Formula	System	Functional	Remark	EB(Ge 3d5/2) (adsorbate-free surface E_vac = 0, calibrated to one experimental line) [eV]	Ge 3d5/2 binding energy shift relative to the substrate peak [eV]
Cl–Ge(100)(2×1) with one Ge–Cl bond per dimer atom	surface Ge atom (bonded to Cl and 2 Ge, and to O of the adsorbate; 1.7 Å below the adsorbate-free surface's top heavy atom) beside reacted RuO4 (inserted into a surface bond), 0.78 nm⁻² coverage	HSE06 ΔSCF on r2SCAN+rVV10 geometries	its lab check passed, but had no case like this; a 3p hole stands in for the 3d one; other products may be lower	36.55	1.19